{"compound": "clean TiN(100)", "system": "tricarbonyl(trimethylenemethane)ruthenium adsorbed on a full inhibitor layer of 1-octanethiol (bound by OctSH → C8H17S* + ½ H2; 5.6 per nm²), 1.78 nm² cell", "method": "r²SCAN+rVV10", "nearest-neighbour distance from the molecule's O to inhibitor H [Å]": 2.58, "precursor Ru height relative to the top of the undisturbed layer (highest heavy atom) [Å]": 3.8, "net charge of the adsorbed molecule by Bader charge analysis [e]": -0.01}